DFT results

Compound	Symmetry	Theory	Volume [Å³ per atom]
Hf3TiIr4	Imm2	DFT (r2SCAN)	17
BiTeF	P6$_{3}$mc, no. 186	PBEsol+SOC	27
InVO$_{2}$	R-3m, no. 166	hybrid DFT (HSE06)	13
In$_{6}$LuScO$_{2}$	Fm-3m, no. 225	HSEsol	21